GeW7S16 (P-6m2) by HSE06+D3 → magnetic moment 0.00 μB per atom
Zn2SiO4-III (Pnma) by r²SCANh → magnetic moment 0.00 μB per atom
cubic TiMoTc2 (Fm-3m) by r²SCAN+rVV10 → magnetic moment 0.00 μB per atom
trigonal La2YO3 (P-3m1) by r2SCAN → magnetic moment 0.00 μB per atom
monoclinic Ca4Fe9O17 (C2) by r2SCAN (remark: the magnetic order is undecided) → magnetic moment 0.47 μB per atom
tetragonal Sc4FeAl3 (P4/mmm) by r2SCAN (remark: the magnetic order is undecided) → magnetic moment 0.12 μB per atom
triclinic Hg8Zn3VSe12 (P1) by r²SCAN+rVV10 (remark: the magnetic order is undecided) → magnetic moment 0.12 μB per atom
orthorhombic CaZn2F6 (Pbcn) by r²SCAN+rVV10 → magnetic moment 0.00 μB per atom